Calculated properties

Crystal; System; Theory; Remark; Bader charge of the attacked Se [e]; Bader charge of the leaving Se [e]; Bader charge of the molecule's Br [e]; Bader charge of the transferred H [e]
amorphous GeSe2 network; reaction Se-Se + HBr → Se-Br + H-Se of one molecule with one Se-Se bond, at one 2.34 Å bond picked for a low transition state and for a low product, with the attacked Se bonded to 1 Se and 1 Ge, and the leaving Se to 1 Se and 1 Ge at an angle of 101° to the bond, at the transition state; r2SCAN+rVV10; "a learned potential made the glass; other bonds change too; the highest of 2 saddles"; 0.12; -0.44; -0.30; 0.04